Relaxed structures from a DFT study of these cases:
- Rh in place of one Al atom in the top plane of the Al-terminated RuAl(100) surface
- Rh in place of one Al atom 2.8 Å below the Al-terminated RuAl(100) surface
- Rh in place of one Al atom 5.8 Å below the Al-terminated RuAl(100) surface

They can include metastable forms, forms that only their symmetry keeps from distorting, and reference structures, such as a clean host or a free molecule. Many lattices were held, and may come from another functional. Learned potentials proposed many of the starting structures, and made any amorphous part.

A slab (39 Al, 1 Rh and 32 Ru atoms), relaxed in rev-vdW-DF2 with the first 24 atoms held:
72
Lattice="8.4615 0 0 0 8.4615 0 0 0 25.5" pbc="T T F"
Al 0 0 5.5
Al 4.231 0 5.5
Al 2.115 2.115 5.5
Al 6.346 2.115 5.5
Al 0 4.231 5.5
Al 4.231 4.231 5.5
Al 2.115 6.346 5.5
Al 6.346 6.346 5.5
Ru 2.115 0 6.996
Ru 6.346 0 6.996
Ru 0 2.115 6.996
Ru 4.231 2.115 6.996
Ru 2.115 4.231 6.996
Ru 6.346 4.231 6.996
Ru 0 6.346 6.996
Ru 4.231 6.346 6.996
Al 0 0 8.492
Al 4.231 0 8.492
Al 2.115 2.115 8.492
Al 6.346 2.115 8.492
Al 0 4.231 8.492
Al 4.231 4.231 8.492
Al 2.115 6.346 8.492
Al 6.346 6.346 8.492
Ru 2.114 0 9.987
Ru 6.347 0 9.987
Ru 0 2.115 9.987
Ru 4.231 2.117 9.987
Ru 2.116 4.231 9.987
Ru 6.346 4.231 9.987
Ru 0 6.346 9.987
Ru 4.231 6.345 9.987
Al 0 0 11.477
Al 4.231 0.001 11.465
Al 2.113 2.118 11.476
Al 6.348 2.118 11.476
Al 0 4.231 11.476
Al 4.231 4.231 11.477
Al 2.113 6.344 11.476
Al 6.348 6.344 11.476
Ru 2.114 0.001 12.966
Ru 6.347 0.001 12.966
Ru 0 2.123 12.973
Ru 4.231 2.117 12.966
Ru 2.109 4.232 12.973
Ru 6.353 4.232 12.973
Ru 0 6.34 12.973
Ru 4.231 6.346 12.966
Al 0 0.001 14.436
Al 4.231 0.001 14.428
Al 4.23 4.232 14.436
Al 2.099 2.132 14.459
Al 6.362 2.133 14.459
Al 0 4.232 14.478
Al 2.099 6.332 14.459
Al 6.362 6.331 14.459
Ru 2.145 0.001 15.935
Ru 6.316 0.001 15.934
Ru 4.231 2.087 15.934
Ru 4.231 6.378 15.935
Ru 0 2.109 16.051
Ru 2.123 4.232 16.051
Ru 6.337 4.233 16.052
Ru 0 6.356 16.051
Al 0 0.002 17.247
Al 4.23 4.232 17.247
Al 2.208 2.024 17.34
Al 6.253 2.024 17.34
Al 0 4.232 17.298
Al 2.207 6.439 17.34
Al 6.254 6.44 17.341
Rh 4.231 0.002 17.563

A slab (39 Al, 1 Rh and 32 Ru atoms), relaxed in rev-vdW-DF2 with the first 24 atoms held:
72
Lattice="8.4615 0 0 0 8.4615 0 0 0 25.5" pbc="T T F"
Al 0 0 5.5
Al 4.231 0 5.5
Al 2.115 2.115 5.5
Al 6.346 2.115 5.5
Al 0 4.231 5.5
Al 4.231 4.231 5.5
Al 2.115 6.346 5.5
Al 6.346 6.346 5.5
Ru 2.115 0 6.996
Ru 6.346 0 6.996
Ru 0 2.115 6.996
Ru 4.231 2.115 6.996
Ru 2.115 4.231 6.996
Ru 6.346 4.231 6.996
Ru 0 6.346 6.996
Ru 4.231 6.346 6.996
Al 0 0 8.492
Al 4.231 0 8.492
Al 2.115 2.115 8.492
Al 6.346 2.115 8.492
Al 0 4.231 8.492
Al 4.231 4.231 8.492
Al 2.115 6.346 8.492
Al 6.346 6.346 8.492
Ru 2.121 0 9.991
Ru 6.34 0 9.991
Ru 0 2.122 9.983
Ru 4.231 2.11 9.991
Ru 2.109 4.231 9.983
Ru 6.352 4.231 9.982
Ru 0 6.34 9.983
Ru 4.231 6.352 9.991
Al 0 0.001 11.434
Al 4.23 4.231 11.434
Al 4.231 0 11.51
Al 2.111 2.12 11.475
Al 6.35 2.12 11.475
Al 0 4.231 11.489
Al 2.111 6.343 11.475
Al 6.35 6.343 11.475
Ru 2.099 0.001 12.967
Ru 6.362 0.001 12.967
Ru -0.001 2.103 12.967
Ru 4.23 2.132 12.967
Ru 2.128 4.232 12.967
Ru 6.333 4.231 12.967
Ru 4.23 6.33 12.967
Ru 0 6.36 12.967
Al 0 0.001 14.468
Rh 4.231 0 14.459
Al 2.126 2.105 14.465
Al 6.335 2.105 14.465
Al 4.23 4.231 14.468
Al 8.461 4.232 14.457
Al 2.126 6.358 14.465
Al 6.335 6.358 14.465
Ru 2.093 0.001 16.034
Ru 6.368 0.001 16.034
Ru -0.001 2.113 16.017
Ru 4.23 2.137 16.034
Ru 2.119 4.232 16.017
Ru 6.34 4.232 16.017
Ru 4.23 6.325 16.034
Ru 8.461 6.352 16.017
Al -0.001 0.002 17.311
Al 4.231 0 17.253
Al 2.112 2.12 17.292
Al 6.349 2.12 17.292
Al 4.229 4.231 17.311
Al 8.46 4.233 17.259
Al 2.111 6.343 17.292
Al 6.349 6.343 17.292

A slab (39 Al, 1 Rh and 32 Ru atoms), relaxed in rev-vdW-DF2 with the first 24 atoms held:
72
Lattice="8.4615 0 0 0 8.4615 0 0 0 25.5" pbc="T T F"
Al 0 0 5.5
Al 4.231 0 5.5
Al 2.115 2.115 5.5
Al 6.346 2.115 5.5
Al 0 4.231 5.5
Al 4.231 4.231 5.5
Al 2.115 6.346 5.5
Al 6.346 6.346 5.5
Ru 2.115 0 6.996
Ru 6.346 0 6.996
Ru 0 2.115 6.996
Ru 4.231 2.115 6.996
Ru 2.115 4.231 6.996
Ru 6.346 4.231 6.996
Ru 0 6.346 6.996
Ru 4.231 6.346 6.996
Al 0 0 8.492
Al 4.231 0 8.492
Al 2.115 2.115 8.492
Al 6.346 2.115 8.492
Al 0 4.231 8.492
Al 4.231 4.231 8.492
Al 2.115 6.346 8.492
Al 6.346 6.346 8.492
Ru 2.119 0 9.982
Ru 6.343 0 9.982
Ru 0 2.119 9.982
Ru 4.231 2.108 9.989
Ru 2.108 4.231 9.989
Ru 6.354 4.231 9.989
Ru 0 6.343 9.982
Ru 4.231 6.354 9.989
Rh 0.001 0 11.493
Al 4.231 0 11.484
Al 2.112 2.112 11.487
Al 6.35 2.112 11.487
Al 0.001 4.231 11.484
Al 4.231 4.231 11.491
Al 2.112 6.35 11.487
Al 6.35 6.35 11.486
Ru 2.129 0 12.997
Ru 6.335 0 12.997
Ru 0.001 2.128 12.997
Ru 4.232 2.102 12.991
Ru 2.103 4.231 12.991
Ru 6.361 4.231 12.991
Ru 0.001 6.334 12.997
Ru 4.232 6.36 12.991
Al 0.001 0 14.454
Al 4.232 0 14.504
Al 2.122 2.121 14.476
Al 6.342 2.121 14.475
Al 0.002 4.231 14.504
Al 4.232 4.231 14.467
Al 2.122 6.341 14.475
Al 6.342 6.34 14.475
Ru 2.115 0 16.027
Ru 6.349 0 16.026
Ru 0.001 2.114 16.027
Ru 4.232 2.117 16.047
Ru 2.119 4.231 16.047
Ru 6.346 4.231 16.047
Ru 0.001 6.347 16.027
Ru 4.233 6.344 16.047
Al 0.001 -0.001 17.288
Al 4.232 0 17.299
Al 2.114 2.112 17.297
Al 6.351 2.112 17.297
Al 0.002 4.231 17.3
Al 4.233 4.231 17.303
Al 2.114 6.349 17.297
Al 6.351 6.349 17.297
